formula	symmetry	system	theory	remark	maximum zone-center phonon frequency (no LO-TO splitting) [1/cm]
FeCo4Ge3	P4/mmm	-	r²SCAN	without LO-TO splitting	287
TaWGeSi3	P4mm	+0.8% biaxial strain in the (100) plane	r²SCAN	without LO-TO splitting	378
V$_3$AlC$_2$	P6$_3$/mmc, #194	-	HSE	without LO-TO splitting	719
Al$_3$PAs$_2$	Imm2, #44	-3% biaxial strain in the (001) plane	r²SCAN	without LO-TO splitting	439